First-principles data

rev-vdW-DF2 predicts that AlI3 adsorbed on Al/Ni-terminated NiAl(110) precovered with 1.2 iPr-dad per nm² (1.64 nm² cell, iPr-dad: 1,4-diisopropyl-1,4-diazabutadiene) (remark: an adsorbed state may be short-lived) has an adsorbate net charge from Bader charge analysis of -0.17 e, a ΔΦ (after minus before adsorption) of 0.57 eV and a largest harmonic frequency of the adsorbed species of 304 cm-1.
rev-vdW-DF2 predicts that Mo(PF3)6_ad on the Si termination of tetragonal MoSi2(112) already bearing H adatoms at an areal density of 2.4 nm⁻² (A = 1.65 nm²) has an adsorbate net charge from Bader charge analysis of -0.10 e, a ΔΦ (after minus before adsorption) of 0.07 eV and a largest harmonic frequency of the adsorbed species of 909 cm-1.
rev-vdW-DF2 gives Ru(acac)3 adsorbed on Ru(0001) precovered with 3.1 C2H5 per nm² (1.59 nm² cell, acac: acetylacetonate) an adsorbate net charge from Bader charge analysis of -1.11 e, a ΔΦ (after minus before adsorption) of -0.52 eV and a largest harmonic frequency of the adsorbed species of 3101 cm-1.
r2SCAN+rVV10 gives dicobalt hexacarbonyl tert-butylacetylene adsorbed on Si(100)-(2×1), with one F on each dimer atom (molecular adsorption, coverage 0.42 nm⁻²) a Q_Bader(adsorbate), net of 0.01 e and a VL shift upon adsorption of -0.56 eV.
rev-vdW-DF2 predicts that nitrogen adatom on chlorine-precovered iridium (111) (7.8 × 10¹⁴ Cl atoms/cm²) (A = 1.03 nm²) (remark: the layer rearranges into a higher form than its reference, and a lower one may exist; the search may have missed a lower arrangement of the layer) has an adsorbate net charge from Bader charge analysis of -0.68 e, a ΔΦ (after minus before adsorption) of 0.03 eV and a largest harmonic frequency of the adsorbed species of 572 cm-1.
rev-vdW-DF2 gives CH3CHI(ads) on Rh(111) with an initial EtCp coverage of 1.9 per nm² (A = 1.57 nm²) an adsorbate net charge from Bader charge analysis of -0.12 e, a ΔΦ (after minus before adsorption) of -0.01 eV and a largest harmonic frequency of the adsorbed species of 2973 cm-1.
r2SCAN+rVV10 gives ZrCp(NMe2)3 adsorbed on hydroxylated bixbyite In2O3(111), with 3.4 bridging OH per nm² (molecular adsorption, coverage 0.56 nm⁻²) (remark: a bond of the surface opens) a Q_Bader(adsorbate), net of 0.15 e and a VL shift upon adsorption of -0.24 eV.
rev-vdW-DF2 gives atomic Cu adsorbed on Al/Cu-terminated θ-CuAl2(101) an adsorbate net charge from Bader charge analysis of -0.99 e, a ΔΦ (after minus before adsorption) at one adsorbate per 1.41 nm² of 0.00 eV and a largest harmonic frequency of the adsorbed species of 162 cm-1.
rev-vdW-DF2 gives atomic H adsorbed on Al-terminated γ-TiAl(110) precovered with 15.3 Al per nm² (A = 1.37 nm²) an adsorbate net charge from Bader charge analysis of -0.69 e, a ΔΦ (after minus before adsorption) of 0.11 eV and a largest harmonic frequency of the adsorbed species of 1770 cm-1.
r2SCAN+rVV10 gives Hf(NMe2)4 adsorbed on GaAs(100)-(2×2), ending in As-S pairs (molecular adsorption, coverage 0.78 nm⁻²) (remark: a bond of the surface opens) a Q_Bader(adsorbate), net of 0.23 e and a VL shift upon adsorption of -1.16 eV.
rev-vdW-DF2 predicts that cyclo[CH(O)CHCHCHCHCH]* on W(110) has an adsorbate net charge from Bader charge analysis of -1.74 e, a ΔΦ (after minus before adsorption) at one adsorbate per 1.14 nm² of -0.78 eV and a largest harmonic frequency of the adsorbed species of 3065 cm-1.
rev-vdW-DF2 gives H2O on Si-precovered (15.6 nm⁻²), Si-terminated NiSi2(111) (A = 1.15 nm²) an adsorbate net charge from Bader charge analysis of -0.04 e, a ΔΦ (after minus before adsorption) of 0.06 eV and a largest harmonic frequency of the adsorbed species of 3653 cm-1.